Calculated properties

Si, complex of an indium substitutional and interstitial cobalt, charge 0, spin 1, about C3v symmetry, nucleus: Si with 4 Si at 2.34 to 2.37 Å, 4.53 Å from the atom with the most spin, mean of 6 alike by PBEsol on HSE06 geometries (remark: the isotropic part lacks core polarization) → ²⁹Si Fermi contact term -4.89 MHz, ²⁹Si anisotropic HFCC A_aniso (A∥ = A_iso + 2A_aniso) -1.08 MHz
beta-Si3N4 in P63/m, niobium at the silicon position, charge -1, spin 1, about Cs symmetry, nucleus: Si with 4 N at 1.67 to 1.73 Å, 3.18 Å from the atom with the most spin by HSE06 hybrid DFT (remark: the isotropic part lacks core polarization) → ²⁹Si Fermi contact term -16.9 MHz, ²⁹Si anisotropic HFCC A_aniso (A∥ = A_iso + 2A_aniso) -1.18 MHz
4H-SiC, complex of oxygen at the carbon position and titanium at the silicon position, 4H polytype, charge +1, spin 1/2, on the hexagonal site of C and the quasi-cubic site of Si, about Cs symmetry, nucleus: Si with 3 C at 1.83 to 1.86 Å and 1 O at 1.92 Å, 3.04 Å from the atom with the most spin by r²SCAN on HSE06 geometries (remark: the isotropic part lacks core polarization) → ²⁹Si Fermi contact term -9.71 MHz, ²⁹Si anisotropic HFCC A_aniso (A∥ = A_iso + 2A_aniso) 0.26 MHz
alpha-quartz SiO2 in P3221, Hf on Si's site next to N on O's site, charge +2, spin 1/2, about C1 symmetry, nucleus: Si with 4 O at 1.58 to 1.74 Å, 2.74 Å from the atom with the most spin by DD-PBE0 on HSE06 geometries (remark: the isotropic part lacks core polarization) → ²⁹Si Fermi contact term 6.72 MHz, ²⁹Si anisotropic HFCC A_aniso (A∥ = A_iso + 2A_aniso) -1.07 MHz
hafnon (HfSiO4), complex of fluorine at the oxygen position and interstitial hydrogen, charge +1, spin 1/2, about C1 symmetry, nucleus: Si with 3 O at 1.60 to 1.61 Å and 1 F at 1.70 Å, 1.98 Å from the atom with the most spin by DD-PBE0 on HSE06 geometries (remark: this charge is never the stable one; the isotropic part lacks core polarization) → ²⁹Si Fermi contact term 23.9 MHz, ²⁹Si anisotropic HFCC A_aniso (A∥ = A_iso + 2A_aniso) -3.51 MHz